First-principles data

Calculations on C_O with an additional H near the a-SiO2/a-InGaZnO4 interface, model 2 (3.7 Å into the amorphous InGaZnO4 from interface 1) with DFT (r2SCAN) (remark: one site in one model; one charge is only metastable; the glass itself may hold the carrier; includes a wider rearrangement of the stack; an unsure charge correction; the same calculation in HSE06 missed its lab check) yield a (+3/+2) charge transition level above the VBM of amorphous InGaZnO4 of 2.07 eV.